the third transition state in the aqueous cleavage of the Ge-Ge bond of GeH(GeH3)(OH)-GeH3 (a cluster model of germanium) by HF with H3O⁺, 3 further explicit waters, etchant at 1 mol/L, its parts already together, associative path; at this point: H transfer by B3LYP-D4/C-PCM → r(Ge–Ge_leaving) 4.164 angstrom, imaginary frequency magnitude 177 cm-1
third transition state in the aqueous cleavage of the Ge-Ge bond of GeH2(GeH3)-GeH3 (a cluster model of germanium) by F⁻, 2 further explicit waters, etchant at 1 mol/L, direct path with no adduct; at this point: H transfer by B3LYP-D4/C-PCM → r(Ge–Ge_leaving) 4.236 angstrom, imaginary frequency magnitude 1401 cm-1
third transition state in the aqueous cleavage of the Ge-Ge bond of GeH(GeH3)(OH)-GeH3 (a cluster model of germanium) by OH⁻ with N(CH3)4⁺, 3 further explicit waters, etchant at 1 mol/L, its parts already together, associative path; at this point: H transfer by B3LYP-D4/C-PCM → r(Ge–Ge_leaving) 4.189 angstrom, imaginary frequency magnitude 1394 cm-1
third transition state in the aqueous cleavage of the Ge-Ge bond of Ge(OGeH3)2(GeH3)-GeH3 (a cluster model of germanium under its native oxide) by HF2⁻, 3 further explicit waters, etchant at 1 mol/L, direct path with no adduct; at this point: H transfer by B3LYP-D4/C-PCM → r(Ge–Ge_leaving) 4.992 angstrom, imaginary frequency magnitude 805 cm-1